First-principles data

Au3 Ca5(110) slab in I4/mcm, Ca4Au2-terminated, with Au beneath and, on the other side, Au-terminated, with 2 Ca beneath by r²SCAN → mean surface energy γ 0.75 J m⁻², mean surface stress (f_xx + f_yy)/2 (tension positive) 0.2 N/m